Compound  System  Functional  Remark  Result
Ti on Se's site in free-standing monolayer 1T-PtSe2  -  r2SCAN+rVV10+SOC  the same atoms are lower as another defect; such values missed their lab check  (0/−) thermodynamic transition level above the valence band edge 1.20 eV; (0/−) thermodynamic transition level below the conduction band edge 0.20 eV; absolute (0/-1) transition level (vacuum level = 0) -4.55 eV
pristine monoclinic HfO2(-111)  one impact of a neutral 25 eV Ar atom, incidence: normal, impact parameters: 0.83 Å (O, 1.0 Å deep) and 1.46 Å (Hf, 1.5 Å deep), slab temperature: 0 K, depth origin: topmost host atom, positive downward  r2SCAN molecular dynamics  one trajectory, not a mean  nearest-neighbor distance d_NN of the projectile at 1.2 fs 3.58 Å; nearest-neighbor distance d_NN of the projectile at 7.1 fs 3.10 Å; nearest-neighbor distance d_NN of the projectile at 13 fs 2.57 Å; nearest-neighbor distance d_NN of the projectile at 19.1 fs 2.01 Å; nearest-neighbor distance d_NN of the projectile at 25.9 fs 1.73 Å; nearest-neighbor distance d_NN of the projectile at 36.3 fs 1.80 Å